MgZr7 in Immm by DFT (r2SCAN) → density 5.906 g/cm³, mean distance to the nearest neighbour 3.005 Å, lattice constant a 3.127 Å, lattice constant b 9.887 Å, lattice constant c 12.06 Å, mean distance from the Mg site to its 14 nearest neighbours 3.375 Å
A15 Ti3Ir in Pm-3n, +2.25% uniaxial strain along [110] by DFT (r2SCAN) → density 8.897 g/cm³, mean distance to the nearest neighbour 2.542 Å, shortest distance from Ir to its first shell of neighbours 2.648 Å, longest distance from Ir to its first shell of neighbours 2.917 Å, mean transverse strain -0.823 %